{"compound": "α-PbO", "space_group": "P4/nmm, no. 129", "method": "r²SCAN+rVV10", "frequency of the lowest Γ-point optical mode (negative values denote imaginary frequencies) [cm^-1]": 86.16}
{"compound": "ordered Sn0.5Ge0.5", "space_group": "Fmmm, no. 69", "system": "[010]–[100] shear strain: +1.5%", "method": "PBE", "frequency of the lowest Γ-point optical mode (negative values denote imaginary frequencies) [cm^-1]": 32.26}
{"compound": "InAuSb2", "space_group": "P3m1, no. 156", "system": "lattice fixed to that of InGaSb2", "method": "PET-OMAD-S (machine-learned potential)", "frequency of the lowest Γ-point optical mode (negative values denote imaginary frequencies) [cm^-1]": 26.57}
{"compound": "LaYO3", "space_group": "R3c, no. 161", "method": "MACE-MPA-0 (machine-learned potential)", "frequency of the lowest Γ-point optical mode (negative values denote imaginary frequencies) [cm^-1]": 109.3}
{"compound": "ordered NaMg0.5Cd0.5", "space_group": "P63/mmc, no. 194", "method": "PBE", "frequency of the lowest Γ-point optical mode (negative values denote imaginary frequencies) [cm^-1]": 56.46}
{"compound": "NiAs-type NiTe", "system": "(0001)-plane biaxial strain: -0.5%", "method": "SevenNet-l3i5 (machine-learned potential)", "frequency of the lowest Γ-point optical mode (negative values denote imaginary frequencies) [cm^-1]": 24.48}
{"compound": "wurtzite GaAs", "system": "+3.6% uniaxial deformation along [0001], cell otherwise fixed", "method": "GFN1-xTB (tight binding)", "frequency of the lowest Γ-point optical mode (negative values denote imaginary frequencies) [cm^-1]": 51.39}
{"compound": "NiCu2Zn", "space_group": "P4/mmm", "system": "-1.5% uniaxial strain along [001]", "method": "PET-OMAD-S (machine-learned potential)", "frequency of the lowest Γ-point optical mode (negative values denote imaginary frequencies) [cm^-1]": 169.4}
{"compound": "zinc-blende CuCl", "space_group": "F-43m, no. 216", "system": "uniaxial [001] strain of -2%", "method": "PBEsol", "frequency of the lowest Γ-point optical mode (negative values denote imaginary frequencies) [cm^-1]": 161.5}
{"compound": "CdCl2", "space_group": "R-3m, no. 166", "method": "r²SCAN+D3(BJ)", "frequency of the lowest Γ-point optical mode (negative values denote imaginary frequencies) [cm^-1]": 137.1}
{"compound": "HfSi5Ge6", "space_group": "C2, no. 5", "method": "r2SCAN", "frequency of the lowest Γ-point optical mode (negative values denote imaginary frequencies) [cm^-1]": 61.69}
{"compound": "cubic diamond (C)", "system": "(001)-plane biaxial strain: -1.5%", "experiment": "unstrained C (diamond, Fd-3m): electronic permittivity 5.7 (square of refractive index), refractive index 2.42 (at 514.5 nm); unstrained C (graphite, P63/mmc): size of the birefringence 0.5 (single crystal)", "method": "r2SCAN", "frequency of the lowest Γ-point optical mode (negative values denote imaginary frequencies) [cm^-1]": 1350, "mean electronic dielectric constant ε_∞": 5.738, "directionally averaged long-wavelength refractive index": 2.395, "n_e − n_o": 0.043}
{"compound": "ordered Ga0.25Al0.75N", "space_group": "P-4m2, no. 115", "method": "PBEsol", "frequency of the lowest Γ-point optical mode (negative values denote imaginary frequencies) [cm^-1]": 181.6}
{"compound": "ordered Ge0.75Si0.25O2", "space_group": "C2, no. 5", "method": "PBE", "frequency of the lowest Γ-point optical mode (negative values denote imaginary frequencies) [cm^-1]": 67.08, "mean electronic dielectric constant ε_∞": 2.709, "directionally averaged long-wavelength refractive index": 1.646}
{"compound": "PbGe9", "space_group": "Imm2, no. 44", "method": "GFN1-xTB (tight binding)", "frequency of the lowest Γ-point optical mode (negative values denote imaginary frequencies) [cm^-1]": 30.75}
{"compound": "LaAg2", "space_group": "P6/mmm, no. 191", "method": "PBEsol", "frequency of the lowest Γ-point optical mode (negative values denote imaginary frequencies) [cm^-1]": 75.49}
{"compound": "Al3AsP2", "space_group": "P3m1, no. 156", "method": "LDA", "frequency of the lowest Γ-point optical mode (negative values denote imaginary frequencies) [cm^-1]": 78.16}
{"compound": "ordered Sn0.125Si0.875", "space_group": "P-43m, no. 215", "system": "(001)-plane biaxial strain: +1%", "method": "PBE", "frequency of the lowest Γ-point optical mode (negative values denote imaginary frequencies) [cm^-1]": 98.09}
{"compound": "ordered InP0.5As0.5", "space_group": "P-4m2, no. 115", "method": "GFN1-xTB (tight binding)", "frequency of the lowest Γ-point optical mode (negative values denote imaginary frequencies) [cm^-1]": 20.67}
{"compound": "GeC", "space_group": "Pnnm, no. 58", "method": "PBEsol", "frequency of the lowest Γ-point optical mode (negative values denote imaginary frequencies) [cm^-1]": 128.8}
{"compound": "Ge2Ga2Te5", "space_group": "P-3m1, no. 164", "method": "LDA", "frequency of the lowest Γ-point optical mode (negative values denote imaginary frequencies) [cm^-1]": -42.98}
{"compound": "InLiO", "space_group": "P4/mmm, no. 123", "system": "(001)-plane biaxial strain: +1.5%", "method": "MACE-MPA-0 (machine-learned potential)", "frequency of the lowest Γ-point optical mode (negative values denote imaginary frequencies) [cm^-1]": 74.80}
{"compound": "SnCSi2O8", "space_group": "Pm, no. 6", "method": "MACE-MPA-0 (machine-learned potential)", "frequency of the lowest Γ-point optical mode (negative values denote imaginary frequencies) [cm^-1]": -545.1}
{"compound": "hexagonal WSi2", "space_group": "P6222, no. 180", "system": "(11-20)-plane biaxial strain: +2%", "method": "PET-MAD-S 1.6 (machine-learned potential)", "frequency of the lowest Γ-point optical mode (negative values denote imaginary frequencies) [cm^-1]": 144.4}